{"formula": "Sb2Te3", "case": "antimony recoil atom, tetradymite, 6 × Te coordination, 140-atom box at 0 K, r2SCAN+rVV10 equilibrium lattice, recoil about 3° off [000-1] and 49° off a bond, impact parameter 2.3 Å to the Sb atom 4.0 Å downstream, one 5.76 eV trajectory", "xc": "r²SCAN molecular dynamics", "distance between the recoiling atom and its original site 76.64 fs into the recoil [Å]": 1.76, "distance between the recoiling atom and its original site 114.14 fs into the recoil [Å]": 2.08, "distance between the recoiling atom and its original site 174.14 fs into the recoil [Å]": 2.34, "distance between the recoiling atom and its original site 256.64 fs into the recoil [Å]": 2.55, "distance between the recoiling atom and its original site 384.14 fs into the recoil [Å]": 2.76, "distance between the recoiling atom and its original site 579.14 fs into the recoil [Å]": 2.72}
{"formula": "α-cristobalite SiO2(101) with 4.9 single silanols per nm²", "case": "band of the skeletal bend at CH bonded to two C and Ru (mixed with the bend of CH bonded to two C and Ru; skeletal bend at Ru bonded to five C and two O; the higher in wavenumber of 2 such; one mode per cell) at the reacting site before the step O-Ru(EtCp)* + N2H4 → O-Ru(NHNH2)* + EtCpH (earlier: Ru(EtCp)(dmpd) binds at O-H and loses dmpd as Hdmpd; dmpd = 2,4-dimethylpentadienyl), 1.6 nm² cell", "xc": "rev-vdW-DF2", "remark": "such values missed their lab check in r2SCAN+rVV10", "harmonic normal-mode frequency [cm⁻¹]": 798}
{"formula": "gaseous GeH2I2", "case": "name: diiodogermane", "xc": "G0W0@ωB97X-D3(BJ)//ωB97X-D3(BJ)", "remark": "not checked against measurements", "vertical ionization energy from occupied level 8 (counted from the HOMO, degenerate levels as one) [eV]": 21.2, "vertical ionization energy from occupied level 9 (counted from the HOMO, degenerate levels as one) [eV]": 22.2}
{"formula": "gaseous Ga(EtCp)Me", "case": "name: (ethylcyclopentadienyl)(methyl)gallium", "xc": "G0W0@ωB97X-D3(BJ)//ωB97X-D3(BJ)", "remark": "not checked against measurements", "vertical ionization energy from occupied level 25 (counted from the HOMO, degenerate levels as one) [eV]": 25.3, "vertical ionization energy from occupied level 26 (counted from the HOMO, degenerate levels as one) [eV]": 26.8}
{"formula": "SiH2Cl adsorbed on Si-terminated TaSi2(10-12) precovered with 11.8 Si per nm²", "case": "1.53 nm² cell", "xc": "rev-vdW-DF2", "remark": "this method missed its lab check on clean surfaces", "E_form (ref. SiH4(g), HCl(g), H2(g)) [eV]": -1.66, "change in adsorption energy relative to the clean surface (positive = weaker binding) [eV]": 0.10}
{"formula": "the reaction Si2Cl6* → 2 SiCl3* on Si-terminated Mo3Si(110) precovered with 8.9 Si per nm²", "case": "1.35 nm² cell", "xc": "r²SCAN+rVV10//rev-vdW-DF2", "remark": "the same calculation in rev-vdW-DF2 missed its lab check on clean surfaces' barriers; the path may rise further; only an estimate, as no saddle converged", "activation barrier relative to the adsorbed reactant [eV]": 0.82, "transition-state energy relative to the gas-phase reactant [eV]": 0.21}
{"formula": "LiF(100)", "case": "ligand transfer F* + B(NMe2)3 → NMe2* + BF(NMe2)2, which hands NMe2 to a top Li atom (originally bonded to 5 F), 1.18 nm² supercell", "xc": "ωB97M-V//r²SCAN+rVV10", "remark": "not checked against measurements; a surface atom is also pulled from its site", "energy of reaction from the isolated reactants to the adsorbed products, without desorption [eV]": 2.29}
{"formula": "fluorinated monoclinic HfO2(-111), with 18.3 F per nm²", "case": "one impact of a neutral 50 eV Ar atom, incident at 75° from the normal, on a line that passes 1.62 Å from F 0.6 Å above the top and 1.93 Å from F 1.8 Å above the top, slab at 0 K, depths below the host's highest atom, negative above it", "xc": "r²SCAN molecular dynamics", "remark": "one trajectory, not a mean", "r(projectile–nearest atom) at t = 0.8 fs [Å]": 3.27, "r(projectile–nearest atom) at t = 5 fs [Å]": 3.04, "r(projectile–nearest atom) at t = 9.2 fs [Å]": 2.93, "r(projectile–nearest atom) at t = 13.4 fs [Å]": 2.97, "r(projectile–nearest atom) at t = 17.6 fs [Å]": 3.03, "r(projectile–nearest atom) at t = 21.7 fs [Å]": 2.64}
{"formula": "shorted thin-film capacitor of wurtzite-structured Al0.75Y0.25N(0001) with Zr-terminated ZrN(111) as top and bottom electrodes", "case": "8 cation layers thick, ordered alloy with minority cations in zigzag chains, rock-salt ZrN strained to match the film, abrupt interfaces, single domain", "xc": "r²SCAN+rVV10", "remark": "not checked against measurements", "minimum in-plane principal strain applied to the electrode to match the film (positive for tension) [%]": -0.6, "principal strain ε_max of the electrode constrained to the film lattice (negative if compressive) [%]": 3.3}
{"formula": "SiH2CH3 adsorbed on Si-terminated IrSi(011) (axes b < a < c) precovered with 7.6 Si per nm²", "case": "supercell area of 1.57 nm²", "xc": "rev-vdW-DF2", "remark": "this method missed its lab check on clean surfaces", "E_form (ref. CH4(g), SiH4(g), H2(g)) [eV]": -0.54, "change in adsorption energy relative to the clean surface (positive = weaker binding) [eV]": 0.79}
{"formula": "the reactant complex of the gas-phase abstraction Rh(MeCp)(chd) + Br → Rh(cyclo[CH2CHCHCHCHCH])(MeCp) + HBr", "case": "doublet; chd: 1,3-cyclohexadiene", "xc": "ωB97X-D3(BJ)", "entropy difference ΔS vs. free reactants (298 K, 1 bar) [J/(mol K)]": -111.5, "Rh···Br separation in the additional bonding contact between the reactants [Å]": 2.44, "Mayer bond order (MBO) of the additional Rh–Br bond linking the reactants": 0.77, "sum of Hirshfeld atomic charges Σq over the fragment from reactant 1 [e]": 0.32, "summed atomic spin populations Σρ_spin of the reactant 1 fragment": 0.95}
{"formula": "a-InGaZnO (In:Ga:Zn = 2:3:1)", "case": "Ga atom (bonded to 4 O; 3.94 Å from the defect) at an O vacancy (charge +2; the missing O was bonded to 2 Ga and 1 Zn; nearest metals Ga at 2.0 Å, Zn at 2.1 Å, Zn at 2.7 Å, Ga at 3.2 Å and Ga at 3.2 Å)", "xc": "LAK on r²SCAN geometries", "remark": "such values missed their lab check; a learned potential made the glass; includes a lasting rearrangement of the glass", "quadrupole interaction constant C_Q of the ⁷¹Ga nucleus [MHz]": 15.7}
{"formula": "amorphous ternary oxide containing gallium and zinc in a mole ratio of 2 to 1", "case": "Ga atom (neighbours O at 1.80, 1.87, 1.88 and 1.88 Å; nearest metal Ga at 2.87 Å; 2.11 Å from the defect) at an O vacancy (charge +2; the missing O was bonded to 2 Ga and 2 Zn; nearest metals Ga at 2.1 Å, Zn at 2.2 Å, Ga at 2.4 Å, Ga at 3.5 Å and Zn at 3.5 Å)", "xc": "HSE06 on r²SCAN geometries", "remark": "such values missed their lab check; a learned potential made the glass; includes a lasting rearrangement of the glass", "quadrupole interaction constant C_Q of the ⁷¹Ga nucleus [MHz]": 29.8, "asymmetry parameter η of the electric field gradient tensor": 0.81}
{"formula": "AlN(0001) slab with three F adatoms per four first-layer Al atoms", "case": "Si atom (in C3H9Si; bonded to 3 C, and to F of the surface) of reacted SiMe3Cl (split into C3H9Si (on F) and Cl (on Al)), coverage 1.00 × 10¹⁴ cm⁻²", "xc": "r²SCAN+rVV10", "remark": "the slab has an unscreened polarization field; other products may be lower", "shortest Si-C bond distance [Å]": 1.83, "longest Si-C bond distance [Å]": 1.85, "adsorbate–surface Si–F bond length [Å]": 1.80, "z − z(top heavy atom of the adsorbate-free surface) [Å]": 1.8}
{"formula": "HfZrO4", "sg": "Pc", "case": "Al on Hf's site next to Ti on Hf's site, polar orthorhombic phase, Hf and Zr in alternate (001) planes, charge -2, spin 1/2, about C1 symmetry, nucleus: Ti with 6 O at 1.98 to 2.19 Å, part of the defect and with the most spin", "xc": "DD-PBE0 on HSE06 geometries", "remark": "transition-metal guests' couplings missed their lab check; much of the isotropic part may be the PAW potential's error; the orbital term is left out, and may be large", "⁴⁷Ti isotropic hyperfine coupling constant [MHz]": 40.7}
{"formula": "6-layer stack of BN in Ab Ca Ab Bc Ab Bc stacking", "case": "stacking order: bottom → top, anions: uppercase", "xc": "HSE06 on r²SCAN+rVV10 geometries", "remark": "not checked against measurements", "layer-projected weight of the conduction band minimum (CBM) on layer 5 from the bottom [%]": 14, "layer-projected weight of the conduction band minimum (CBM) on layer 6 from the bottom [%]": 4}
{"formula": "orthorhombic NiSi", "sg": "Pnma", "case": "unsupported nanowire of diameter 2.04 nm with its axis along [010], made, modeled as a periodic Ni46Si46 cell of 92 atoms", "xc": "PBEsol on rescaled r²SCAN geometries", "N(E_F) [states/(eV atom)]": 0.428}
{"formula": "molybdenite (MoS2)", "sg": "P6_3/mmc", "case": "oxygen–hydrogen defect pair (O_S–H_i), 2H polytype, at the measured lattice, charge 0, Cs symmetry, local vibrational mode: the 3rd highest of 4, a bend or wag of H across its bond to O", "xc": "r2SCAN", "fraction of the mode's kinetic energy localized on the defect's H atom": 0.83, "fraction of the mode's kinetic energy localized on the defect's O atom": 0.17, "inclination to the c axis of the motion of the hydrogen atom in the defect [degrees]": 77}
{"formula": "O split-off from surface-bound IrO(chd) on Ir(100), leaving Ir(chd)* and O*", "case": "chd: 1,3-cyclohexadiene", "xc": "harmonic transition-state theory on rev-vdW-DF2", "remark": "this method missed its lab check on barriers", "log₁₀ of the forward rate constant k_f (s⁻¹) at 200 °C": 6.4, "log₁₀ of the forward rate constant k_f (s⁻¹) at 300 °C": 7.5, "log₁₀ of the forward rate constant k_f (s⁻¹) at 400 °C": 8.3, "log10 k_b (s⁻¹ per site, unit coverages) at 300 °C": 5.2}
{"formula": "the aqueous cleavage of the Si-Si bond of SiH(SiH3)F-SiH3 (a cluster model of silicon) by NH2O⁻", "case": "3 further explicit waters, etchant at 1 mol/L, associative path", "xc": "ωB97M-V/C-PCM//B3LYP-D4", "remark": "this method missed its lab check; the change with temperature is unreliable", "per-bond log10 TST rate (rate in s⁻¹) for 1 M etchant at T = 80 °C": 5.6}
{"formula": "amorphous Ga2O3", "case": "Ga atom (bonded to 4 O at 1.83 to 1.89 Å), defect-free, quenched sample 5", "xc": "HSE06 on r²SCAN geometries", "remark": "such values missed their lab check; a learned potential made the glass; the sign means little, as η is near 1", "quadrupole interaction constant C_Q of the ⁷¹Ga nucleus [MHz]": 15.2}
{"formula": "cubic AlSb", "sg": "F-43m", "case": "Al-site Sb at the (111) ISF, charge state 0", "xc": "PBEsol on rescaled r²SCAN geometries (VASP)", "remark": "not checked against measurements", "E_seg at the site nearest the fault plane, negative for binding [eV]": -0.188}
{"formula": "diamond cubic Si", "sg": "Fd-3m", "case": "gold–tin defect pair (Au_Si–Sn_Si), charge +1, spin 1, about C3v symmetry, nucleus: Au with 3 Si at 2.42 Å and 1 Sn at 2.70 Å, part of the defect and with the most spin", "xc": "HSE06", "remark": "transition-metal guests' couplings missed their lab check; the ground state is unsure; the orbital term is left out, and may be large", "¹⁹⁷Au principal hyperfine coupling constant of smallest magnitude [MHz]": -24.2, "A(¹⁹⁷Au) principal value (second largest in magnitude) [MHz]": -24.2, "largest-magnitude principal value of the ¹⁹⁷Au hyperfine tensor [MHz]": -56.3, "core-polarization contribution to the isotropic ¹⁹⁷Au hyperfine coupling [MHz]": -1.72}
{"formula": "amorphous ternary oxide containing indium and zinc in a mole ratio of 1 to 5", "case": "O atom (neighbours Zn at 1.99 Å (which has 4 O), Zn at 2.00 Å (4 O), Zn at 2.07 Å (4 O), In at 2.33 Å (6 O), In at 2.34 Å (6 O)), sample 5, generated by quenching, no defect introduced, smeared by 1 eV, energy axis anchored to the peak position measured for ZnO", "xc": "r²SCAN with a full core hole", "remark": "such values missed their lab check; a learned potential made the glass", "oxygen K-edge XAS onset (0.25 Mb cross-section threshold) [eV]": 532.20, "O K-edge absorption centroid position in the 528–548 eV window [eV]": 538.23, "oxygen K-edge absorption peak energy (1st of 4 peaks) [eV]": 533.8, "O K-edge photoabsorption peak location (no. 2 of 4) [eV]": 535.8, "O K-edge absorption peak energy (3rd of 4 peaks) [eV]": 537.7, "X-ray absorption peak energy E_p (O K edge, 4th of 4 peaks) [eV]": 544.9}
{"formula": "RuO4 adsorption on Si0.5Ge0.5(100), each dimer OH-terminated at Si and H-terminated at Ge, in an alternating (zigzag) arrangement along the row", "case": "non-dissociative adsorption, θ = 0.82 nm⁻²", "xc": "r²SCAN+rVV10", "remark": "one random arrangement of the alloy; at best metastable, as a reacted form is lower in r2SCAN+rVV10; a bond of the surface opens", "substrate deformation energy E_def,sub [eV]": 2.39, "ΔE_def of the adsorbate [eV]": 3.39, "interaction energy between the deformed adsorbate and the deformed surface [eV]": -8.25, "non-local dispersion part of the adsorption energy [eV]": -0.25, "ΔZPE_ads [eV]": 0.02, "largest harmonic wavenumber of the adsorbed species [cm⁻¹]": 977}
{"formula": "amorphous ternary oxide containing indium and gallium in a mole ratio of 1 to 1", "case": "O atom (bonded to 2 In and 2 Ga at 1.89 to 2.31 Å), defect-free, melt-quenched sample 8", "xc": "r2SCAN", "remark": "such values missed their lab check; a learned potential made the glass; the sign means little, as η is near 1", "¹⁷O C_Q [MHz]": 2.99, "asymmetry parameter η of the electric field gradient tensor": 0.95}
{"formula": "a free-standing (-111) film of 6 cation layers cut from monoclinic (P21/c) HfO2", "case": "bare, doped with 2 Y for Hf and 1 O vacancy per 44 Å² cell, dopants in the second cation layer", "xc": "PBEsol on r²SCAN+rVV10 geometries", "remark": "the same calculation in r2SCAN+rVV10 missed its lab check; includes a move of the O vacancy to the surface", "energy change on moving Y from the middle of the film to this layer (negative if favorable) [eV per Y]": -0.505}
{"formula": "the reaction Al(CH3CH(CH2)CH3)(acac)* → Al(acac)* + CH3CH(CH2)CH3* on Al-terminated NiAl(100)", "case": "acac: acetylacetonate", "xc": "r²SCAN+rVV10//rev-vdW-DF2", "remark": "the same calculation in rev-vdW-DF2 missed its lab check", "activation barrier relative to the adsorbed reactant [eV]": 1.50}
{"formula": "gaseous GeBrI2", "case": "name: bromodiiodogermyl radical", "xc": "G0W0@ωB97X-D3(BJ)//ωB97X-D3(BJ)", "remark": "not checked against measurements", "vertical ionization energy from occupied level 1 (counted from the HOMO, degenerate levels as one) [eV]": 8.7, "vertical ionization energy from occupied level 2 (counted from the HOMO, degenerate levels as one) [eV]": 9.9, "vertical ionization energy from occupied level 3 (counted from the HOMO, degenerate levels as one) [eV]": 10.2, "vertical ionization energy from occupied level 4 (counted from the HOMO, degenerate levels as one) [eV]": 10.5, "vertical ionization energy from occupied level 5 (counted from the HOMO, degenerate levels as one) [eV]": 10.7, "vertical ionization energy from occupied level 6 (counted from the HOMO, degenerate levels as one) [eV]": 10.8}
{"formula": "Si2N2O", "sg": "Cmc21", "case": "C on N's site next to P on Si's site, charge -1, spin 1/2, about C1 symmetry, nucleus: Si with 1 O at 1.63 Å and 3 N at 1.73 to 1.75 Å, 2.99 Å from the atom with the most spin", "xc": "HSE06", "remark": "this charge is never the stable one; the isotropic part lacks core polarization", "isotropic ²⁹Si hyperfine parameter A_iso [MHz]": 6.89, "silicon-29 dipolar hyperfine coupling constant (A∥ − A_iso)/2 [MHz]": -1.12}
{"formula": "N on O's site in amorphous In-Ga oxide (In:Ga = 1:5)", "xc": "HSE06", "remark": "a learned potential made the glass; not checked against measurements, and a related check on crystals missed; the sites that gave a value needn't be typical", "intersite standard deviation of the energy change on filling the oxygen vacancy (per ½N2 consumed, vacant site charge +2, filled site charge -1, ε_F at the CBM) [eV]": 1.14}
{"formula": "the reaction Si2H6* + Cl* → SiH3SiH2* + HCl* on Si-terminated NbSi2(10-12) precovered with 9.1 Cl per nm²", "case": "1.53 nm² cell", "xc": "harmonic transition-state theory on r²SCAN+rVV10//rev-vdW-DF2", "remark": "the same calculation in rev-vdW-DF2 missed its lab check on clean surfaces' barriers; the surface itself rearranges; the layer rearranges into a lower form than its reference; an adsorbed state may be short-lived; it may split as it lands; the layer rearranges into a higher form than its reference, and a lower one may exist; the layer has a lower arrangement that the search missed; the barrier may be too high, as the path starts above the reactants' lowest state; the search may have missed a lower arrangement of the layer; may include a further rebuilding of the surface", "base-10 logarithm of the per-site forward rate constant in s⁻¹ at 200 °C and unit coverages": -13.5, "base-10 logarithm of the per-site forward rate constant in s⁻¹ at 300 °C and unit coverages": -9.1, "base-10 logarithm of the per-site forward rate constant in s⁻¹ at 400 °C and unit coverages": -6.0}